Computed values

With r²SCAN ΔSCF, we obtain for a Ga atom (neighbours O at 1.82, 1.84 and 1.88 Å; H at 1.63 Å; nearest metal In at 2.89 Å; 1.63 Å from the defect) at interstitial H (charge -1; as H on metal; nearest metals Ga at 1.6 Å, In at 2.1 Å, Zn at 2.6 Å, Zn at 3.2 Å and Zn at 3.3 Å) in a-InGaZnO₄ (cooling rate 3 K/ps) (remark: not checked against measurements; a learned potential made the glass; usually not the lowest form at this charge; includes a lasting rearrangement of the glass; without the cell's charged background, about 0.2 eV higher per unit of positive charge) a ΔEB(Ga 2p) with respect to the pristine-film Ga average of -0.09 eV.